Computed values

## AgZnBi (space group C2/m, No. 12), Cu_Zn, 1 out of 8
PBEsol results
substitution energy E_sub: 0.15 eV

## Hf5TiN6 (space group P2/m, No. 10), O_N (site 4 of 4), 1 out of 12
r2SCAN results
average DOS within approximately ±0.4 eV of the Fermi level: 0.328 states/eV per atom

## Mo2S2SeTe (space group C2/m), sheet, 1 layer
r²SCAN+D3(BJ) results
average electron effective mass: 0.53 mₑ

## (100)-oriented Ba2HfSe4 surface (space group I4/mmm, No. 139), 7.7-Å-thick slab
HSE06 results
electron affinity (EA): 3.08 eV

## CuAg3V4O12 (space group Immm, No. 71)
r2SCAN results
mean nearest-neighbour (NN) distance of silver for a coordination number of 4: 2.331 Å

## Au2Cu8Si, (100) film, slab thickness of about 13 Å, indexed in the ordered cell, Au atoms nearest the surface replaced with Pt
PBEsol results
WF: 4.98 eV

## Cs3RbCd4O2Se4 (space group P1)
HSE06 results
ΔH_f: -1.09 eV per atom

## Sr2GeNAs (space group P21/m), (010) surface, 7.9 Å film
mBEEF results
electron affinity (EA): 2.67 eV

## beta-SeO2 (space group Pmc21), Cu substituting for Se (site 1 of 2), 1 in 16
r²SCAN+D3(BJ) results
remark: doubtful: the cell's symmetry or starting geometry may have kept it from a lower structure
substitution energy E_sub: 3.10 eV

## CoPtGe4 (space group R-3m), (11-20) surface, 6.1 Å film
r2SCAN results
surface energy per unit area: 1.05 J m⁻²

## RuPt (space group P4/nmm), (110) surface, 3.8 Å film
WC results
calculated VBM–CBM gap: 0.00 eV

## YScO2 (space group R-3m, No. 166), Bi_Sc, 1 out of 7
r²SCAN+rVV10 results
remark: doubtful
total spin moment m_s of the cell: 0.214 Bohr magnetons
largest atomic spin magnetic moment: 0.009 Bohr magnetons